r2SCAN with independent particles and G0W0's gap, where absorption reaches 1 per μm gives rhombohedral ordered Sr₀.₅Ca₀.₅SiF₆ [R3̄m] (gap: G0W0, wavelength: 157, thickness: 500) (remark: 0.71 eV above the gap) a photon energy at α = 1 × 10⁴ cm⁻¹ of 13.63 eV.
r2SCAN gives trigonal CuInO [P3] a crystallographic density Dx of 7.98 g/cm³, an E_hull (compound itself excluded from the hull) of 69 meV atom⁻¹, a cohesion energy of 4.02 eV/atom and a total DOS at the Fermi energy of 0.16 per eV per atom.
r2SCAN gives the (331) surface of cubic RaSiF₆ [F4̄3m] an E_surf of 0.35 J/m².
r2SCAN predicts that the (001) surface of Ti7Mn8Sn5 [Cmcm] has an E_surf of 1.25 J/m².
r2SCAN predicts that ZrFe4P2 [P42/mnm] has a crystallographic density Dx of 6.96 g/cm³, an E_hull (compound itself excluded from the hull) of -7 meV atom⁻¹, a cohesion energy of 5.06 eV/atom and a total DOS at the Fermi energy of 0.54 per eV per atom.
r2SCAN+rVV10 predicts that orthorhombic Fr₃KPt₂BiSb₃ [Pmn2₁] has a crystallographic density Dx of 7.27 g/cm³ and an E_hull (compound itself excluded from the hull) of 6 meV atom⁻¹.
r2SCAN gives cubic TiV₆Ga [F4₁32] a shear modulus of elasticity of 50 GPa and a Young's modulus E of 131 GPa.
r2SCAN+U predicts that monoclinic TiV₂O₆ [C2/m] has an E_hull (compound itself excluded from the hull) of 7 meV atom⁻¹.